{"formula": "clean Rh(111)", "case": "reaction MoCl5 → MoCl4* + Cl* at a full inhibitor layer of (dimethylamino)trimethylsilane (bound by SiMe3(NMe2) → SiC5H14N* + ½ H2; 2.0 per nm²), 0.99 nm² cell, gas at 10 Pa", "xc": "transition-state theory on optB88-vdW//r2SCAN+rVV10", "remark": "not checked against measurements; an unconfirmed saddle; its electronic state is in doubt; r2SCAN+rVV10's magnetism here may be an artefact; the inhibitors move aside, over an unknown barrier; with estimated vibrations", "Arrhenius parameter E_a for the rate constant from the adsorbed state at 400 °C [eV]": 0.44, "common logarithm of the forward reaction rate coefficient (per second, from the adsorbed state) at 400 °C": 9.9, "log10(k_rev/s⁻¹) at 400 °C": 12.8, "log10(forward TOF / s⁻¹) at 400 °C, without the back reaction": 4.1}
{"formula": "a-InGaZnO₄ with a surface OH coverage of 6.9 per nm²", "case": "reaction O-H* + MoF6 → O-MoF5* + HF (with that O pulled off the surface in the product's settled form), 1.16 nm² cell, gas at 10 Pa", "xc": "transition-state theory on ωB97M-V//r2SCAN+rVV10", "remark": "r2SCAN+rVV10 missed its lab check on sticking probabilities; a lower, reacted state exists; includes a rearrangement of the surface; one patch of a glass that a learned potential made; other bonds change too; the slab has a lower form; with estimated vibrations", "Arrhenius parameter E_a for the rate constant from the adsorbed state at 250 °C [eV]": 1.08, "common logarithm of the forward reaction rate coefficient (per second, from the adsorbed state) at 250 °C": 3.1}